a single Ru adatom on Cu(100) with In in a quarter of its top layer; DFT-PBEsol (remark: not checked against measurements; the adatom is metastable, as it's lower once it enters or rearranges the surface; it may sink or react before it hops; the added element's arrangement is assumed); E$_{a}$ for hopping along the fast-diffusion direction 0.666 eV; surface exchange barrier 0.136 eV